DFT results

| formula | space group | case | method | remark | result |
|---|---|---|---|---|---|
| orthorhombic O5 Ru1 W1 | Amm2 | -0.75% biaxial strain in the (100) plane | r²SCAN | doubtful: it includes the strain energy of another functional's geometry | E$_{strain}$ 4.548 meV atom⁻¹ |
| orthorhombic Co1 Fe1 Ni1 | Imm2 | +1% uniaxial strain along [010] | EAM (force field) | - | E$_{strain}$ 0.296 meV atom⁻¹; longitudinal stress in uniaxial tension (+) or compression (−) 0.861 GPa |
| O3-NaScO$_2$ | R$\bar{3}$m | +2.4% uniaxial strain along [0001] | PET-MAD-S 1.6+D3(BJ) (machine-learned potential) | - | E$_{strain}$ 3.564 meV atom⁻¹; longitudinal stress in uniaxial tension (+) or compression (−) 4.083 GPa |
| rhombohedral N5 Ti3 Zr2 | R$\bar{3}$m | -1.5% biaxial strain in the (0001) plane | MACE-MPA-0 (machine-learned potential) | - | E$_{strain}$ 6.385 meV atom⁻¹; mean in-plane stress σ$_∥$ (positive = tensile) -6.509 GPa |
| zinc-blende CdTe | F-43m | +1% biaxial strain in the (111) plane | r²SCAN | - | E$_{strain}$ 1.340 meV atom⁻¹; mean in-plane stress σ$_∥$ (positive = tensile) 0.704 GPa |
| tetragonal Hf3 N7 Ti1 Zr3 | I4mm | -1.2% biaxial strain in the (100) plane | PET-MAD-S 1.6 (machine-learned potential) | - | E$_{strain}$ 4.517 meV atom⁻¹; mean in-plane stress σ$_∥$ (positive = tensile) -5.274 GPa |
| tetragonal O2 P2 Pb2 Zn3 | I4/mmm | -2.4% uniaxial strain along [100] | PBE+D3(BJ) | - | E$_{strain}$ 3.693 meV atom⁻¹; longitudinal stress in uniaxial tension (+) or compression (−) -3.025 GPa |
| ZrTiN2 | R-3m | -3.6% uniaxial strain along [11-20] | PET-OMAD-S (machine-learned potential) | - | E$_{strain}$ 13.39 meV atom⁻¹; longitudinal stress in uniaxial tension (+) or compression (−) -11.59 GPa |
| trigonal Cd2 Se1 Te1 | P3m1 | +1.5% biaxial strain in the (0001) plane | SevenNet-l3i5 (machine-learned potential) | - | E$_{strain}$ 3.025 meV atom⁻¹; mean in-plane stress σ$_∥$ (positive = tensile) 0.960 GPa |
| BiSbSeTe2 | P1 | +2.25% shear strain between [100] and [001] | r2SCAN+D3(BJ) | - | E$_{strain}$ 1.256 meV atom⁻¹; shear stress τ 0.554 GPa |
| Cd1 Se1 Si1 Te2 | - | two-dimensional (2D) nanosheet, +1% uniaxial strain in its plane, at right angles to a shortest lattice vector | PBE | - | E$_{strain}$ -0.031 meV atom⁻¹; uniaxial stress as force per unit width (positive for tension) 0.221 N/m |
| orthorhombic As1 Nb2 P1 | Imm2 | +2% biaxial strain in the (001) plane, other dimensions held | RPBE | - | E$_{strain}$ 16.99 meV atom⁻¹; mean in-plane stress σ$_∥$ (positive = tensile) 7.455 GPa |